compound  symmetry  system  functional  remark  result
SnGeSi<sub>2</sub>O<sub>8</sub>  C2  -1% uniaxial strain along [100]  SevenNet-l3i5 (machine-learned potential)  -  strain energy 0.160 meV/atom; tension-positive uniaxial stress -0.306 GPa
GeSi<sub>5</sub>  C2/m  +2% uniaxial strain along [010], other dimensions held  GGA-PBEsol  -  strain energy 4.406 meV/atom; tension-positive uniaxial stress 3.397 GPa
YTaBr7Cl  P1  +2.4% biaxial strain in the (100) plane, other dimensions held  PET-OMat-S+D3(BJ) (machine-learned potential)  -  strain energy 2.551 meV/atom; ⟨σ<sub>∥</sub>⟩ (tension positive) 0.483 GPa
Na<sub>2</sub>TaNbO<sub>6</sub>  R-3  -3% uniaxial strain along [0001], other dimensions held  DFT-LDA  -  strain energy 8.605 meV/atom; tension-positive uniaxial stress -8.148 GPa
hafnium titanate (HfTiO<sub>4</sub>)  Pmmm  +2% biaxial strain in the (001) plane, other dimensions held  r²SCAN  doubtful  strain energy 16.86 meV/atom
Rb2CsScF6  I4/m  (110) in-plane biaxial strain of +2.4%  PET-MAD-S 1.6+D3(BJ) (machine-learned potential)  -  strain energy 4.740 meV/atom; ⟨σ<sub>∥</sub>⟩ (tension positive) 1.534 GPa
MgZnO<sub>2</sub>  R3m  +0.8% biaxial strain in the (0001) plane  PET-MAD-S 1.6 (machine-learned potential)  -  strain energy 1.127 meV/atom; ⟨σ<sub>∥</sub>⟩ (tension positive) 1.985 GPa
low quartz (silicon dioxide)  -  +2.4% biaxial strain in the (0001) plane, other dimensions held  r²SCAN  -  strain energy 3.057 meV/atom; ⟨σ<sub>∥</sub>⟩ (tension positive) 1.970 GPa
WMo<sub>2</sub>  Fmmm  +1.5% biaxial strain in the (001) plane, other dimensions held  SevenNet-l3i5 (machine-learned potential)  -  strain energy 13.39 meV/atom; ⟨σ<sub>∥</sub>⟩ (tension positive) 8.578 GPa
Nb<sub>4</sub>C<sub>3</sub>Hf  P6<sub>3</sub>/mmc  +1.5% biaxial strain in the (0001) plane  PET-OMAD-S (machine-learned potential)  -  strain energy 6.433 meV/atom; ⟨σ<sub>∥</sub>⟩ (tension positive) 5.063 GPa
wurtzite aluminum nitride  P6<sub>3</sub>mc  +1% biaxial strain in the (0001) plane  MEAM (force field)  -  strain energy 2.216 meV/atom; ⟨σ<sub>∥</sub>⟩ (tension positive) 3.352 GPa
InGaZnO4  R3m  -2% biaxial strain in the (0001) plane  MACE-MPA-0 (machine-learned potential)  -  strain energy 7.772 meV/atom; ⟨σ<sub>∥</sub>⟩ (tension positive) -5.267 GPa
PbSi<sub>3</sub>C<sub>4</sub>  P3m1  +1.5% uniaxial strain along [11-20], other dimensions held  GGA-PBE  -  strain energy 3.008 meV/atom; tension-positive uniaxial stress 5.131 GPa
L11 PtCu  R-3m  -1% biaxial strain in the (0001) plane  MEAM (force field)  doubtful: it relaxed to a cell whose proportions differ from the given one's by over 8%  strain energy 2.948 meV/atom; ⟨σ<sub>∥</sub>⟩ (tension positive) -3.517 GPa
TaNbN<sub>2</sub>  Imm2  -1.5% biaxial strain in the (001) plane  PET-MAD-S 1.6 (machine-learned potential)  -  strain energy 11.89 meV/atom; ⟨σ<sub>∥</sub>⟩ (tension positive) -11.62 GPa
InGa2AlSb4  Pmm2  -2.4% biaxial strain in the (001) plane, other dimensions held  PET-OMAD-S (machine-learned potential)  -  strain energy 11.83 meV/atom; ⟨σ<sub>∥</sub>⟩ (tension positive) -2.772 GPa
FeZn13  C2/m  +1.6% biaxial strain in the (001) plane, other dimensions held  GGA-PBEsol  doubtful  strain energy 4.820 meV/atom
NbW<sub>3</sub>Se<sub>8</sub>  Imm2  +2% biaxial strain in the (010) plane  PBE+D3(BJ)  -  strain energy 10.61 meV/atom; ⟨σ<sub>∥</sub>⟩ (tension positive) 4.145 GPa
chalcopyrite copper indium diselenide  I-42d  +4.5% uniaxial strain along [110], other dimensions held  GGA-PBE  -  strain energy 12.62 meV/atom; tension-positive uniaxial stress 3.605 GPa
Sr<sub>2</sub>NbTiO<sub>6</sub>  P4/mmm  -1.5% biaxial strain in the (110) plane  PET-OMAD-S (machine-learned potential)  -  strain energy 6.096 meV/atom; ⟨σ<sub>∥</sub>⟩ (tension positive) -5.343 GPa
SiSn  Fm-3m  +0.75% biaxial strain in the (001) plane  GFN1-xTB (tight binding)  -  strain energy 2.078 meV/atom; ⟨σ<sub>∥</sub>⟩ (tension positive) 2.115 GPa
Hf<sub>3</sub>CoNiSi<sub>3</sub>  Amm2  +1.6% biaxial strain in the (001) plane, other dimensions held  SevenNet-0 (machine-learned potential)  -  strain energy 8.636 meV/atom; ⟨σ<sub>∥</sub>⟩ (tension positive) 5.441 GPa
Zn5S4Te  I-4m2  +1% biaxial strain in the (001) plane  Stillinger-Weber (force field)  -  strain energy 1.768 meV/atom; ⟨σ<sub>∥</sub>⟩ (tension positive) 1.306 GPa
BaSrHf2O6  P4/mmm, No. 123  +1.2% strain applied along the [110] axis  PET-OMat-S (machine-learned potential)  -  strain energy 1.036 meV/atom; tension-positive uniaxial stress 3.047 GPa
tin carbide (SnC)  P6<sub>3</sub>mc  +3% uniaxial strain along [1-100]  PET-OMat-S (machine-learned potential)  -  strain energy 10.10 meV/atom; tension-positive uniaxial stress 6.582 GPa
14H-silicon carbide  P3m1  +1.5% biaxial strain in the (10-10) plane, other dimensions held  GFN1-xTB (tight binding)  -  strain energy 7.777 meV/atom; ⟨σ<sub>∥</sub>⟩ (tension positive) 7.150 GPa
In<sub>2</sub>GaAl<sub>2</sub>P<sub>5</sub>  Cm  -3% biaxial strain in the (010) plane, other dimensions held  WC  -  strain energy 24.40 meV/atom; ⟨σ<sub>∥</sub>⟩ (tension positive) -6.114 GPa
NbMoCo4  F-43m  -3.6% biaxial strain in the (001) plane  SevenNet-0 (machine-learned potential)  -  strain energy 24.57 meV/atom; ⟨σ<sub>∥</sub>⟩ (tension positive) -8.998 GPa
GeSi<sub>9</sub>  R3m  +1.6% uniaxial strain along [0001]  GGA-PBEsol  -  strain energy 2.833 meV/atom; tension-positive uniaxial stress 2.775 GPa
lanthanum silver oxysulfide (LaAgOS)  P3m1  +6.75% shear strain between [1-100] and [0001]  GGA-PBE  -  strain energy 2.903 meV/atom; τ 0.615 GPa
Pb6PAs3  R-3m  +0.5% biaxial strain in the (0001) plane  GGA-PBEsol  -  strain energy 0.162 meV/atom; ⟨σ<sub>∥</sub>⟩ (tension positive) 0.191 GPa
KCuZrS3  Cmcm  +2% biaxial strain in the (100) plane, other dimensions held  GGA-PBE  -  strain energy 5.155 meV/atom; ⟨σ<sub>∥</sub>⟩ (tension positive) 1.905 GPa